Computed values

formula, space group, functional, result
ScAsSe, Pnma, DFT (r2SCAN), minimum As–As interatomic distance 2.49 angstrom; nearest-neighbour Sc–Se distance 2.79 angstrom
ordered YHf0.5Zr0.5N2, "P2/m, no. 10", DFT (r2SCAN), nearest-neighbour Hf–N distance 2.27 angstrom; nearest-neighbour Zr–N distance 2.30 angstrom; nearest-neighbour Y–N distance 2.41 angstrom
BaPtBi, "P-6m2, no. 187", r2SCAN+rVV10, nearest-neighbour Pt–Bi distance 2.71 angstrom; nearest-neighbour Ba–Bi distance 3.59 angstrom; nearest-neighbour Ba–Pt distance 3.60 angstrom
Ti3GaN, "Cmcm, no. 63", DFT (r2SCAN), nearest-neighbour Ti–N distance 2.07 angstrom; nearest-neighbour Ti–Ga distance 2.67 angstrom